SeS2 (C2), +1% uniaxial strain along [010]; BEEF-vdW (remark: doubtful: it relaxed to a cell whose proportions differ from the given one's by over 8%); volume 32.3 Å3/atom
SiH3I (Pmn21), at 1.5 GPa; r2SCAN+D3(BJ) (remark: without LO-TO splitting); maximum zone-center phonon frequency (no LO-TO splitting) 2280 1/cm
BaAg2SeTe (P3m1); DFT-PBEsol; ΔHf -0.80 eV per atom
CaRuAl2 (P4/mmm), on the lattice of CaRuGa2; optB88-vdW; DOS within ~0.2 eV of EF 0.380 states/eV per atom; Fermi velocity averaged over the Fermi surface 4.416 10⁵ m/s
NbZnI4 (C2/m); r2SCAN+D3(BJ); volume 31.7 Å3/atom
Ga2PbBr6 (R3), -3% (0001) biaxial strain; SevenNet-0+D3(BJ) (machine-learned potential); lowest zone-centre optic mode frequency (negative when imaginary) 20.88 1/cm
NaDyS2 (R-3m), +1% (11-20) biaxial strain; MS1; magnetization M 1.25 μ_B/atom
CaRh2GaGe (I4mm); DFT-PBEsol; volume 17.7 Å3/atom